First-principles data

Within PBEsol, a zinc substitutional on indium (ZnIn) in InFeB2O6 (R-3, rhombohedral) (1 in 4) (remark: not the ground state) is found to have a net spin moment of the cell of 19 μB and a largest spin moment on one atom of 3.954 μB. Within MACE-MPA-0 (machine-learned potential), Co2IrNi3GeSi5 (Pmm2) is found to have a volume of 12.1 Å³ per atom.